First-principles data

compound	symmetry	case	theory	remark	result
TaVC2	P4/mmm, tetragonal	-	r2SCAN	-	D(E) averaged from about 0.4 eV below to about 0.4 eV above E_F 0.498 states/eV per atom
anti-CdI2-type Ti2O	P-3m1	V substituting for Ti, 25% V	LAK	-	D(E) averaged from about 0.4 eV below to about 0.4 eV above E_F 0.568 states/eV per atom
CSi3	P-4m2	-	PBE	-	D(E) averaged from about 0.4 eV below to about 0.4 eV above E_F 0.128 states/eV per atom
Ti3NbB4	Pm, monoclinic	neutral vacant boron site (site 1 of 4), biaxially strained by -2.4% in the (010) plane (ordered-cell indices), supercell of 32 atoms	PBE	-	D(E) averaged from about 0.4 eV below to about 0.4 eV above E_F 0.519 states/eV per atom
BaYCu2O5	P4/mmm, tetragonal	lithium substitutional on copper, site fraction 1/8	PBEsol	-	D(E) averaged from about 0.4 eV below to about 0.4 eV above E_F 0.465 states/eV per atom
AuInO2	R-3m	N substituting for O, 12.5% N	optB86b-vdW	-	D(E) averaged from about 0.4 eV below to about 0.4 eV above E_F 0.370 states/eV per atom
ordered Hf0.5Ti0.5Se2	P-3m1, trigonal	neutral vacant hafnium site, cell size N_atoms = 24	PBEsol	-	D(E) averaged from about 0.4 eV below to about 0.4 eV above E_F 0.512 states/eV per atom
IrCo	R-3m, rhombohedral	neutral cobalt-on-iridium antisite defect, -1.5% biaxial strain in the (0001) plane (cubic {111}), 32-atom supercell	PBE	not the ground state	D(E) averaged from about 0.4 eV below to about 0.4 eV above E_F 1.389 states/eV per atom; spin polarization P close to the Fermi level -17.20 %; M_tot per cell 28.49 μB; largest on-site spin moment 1.601 μB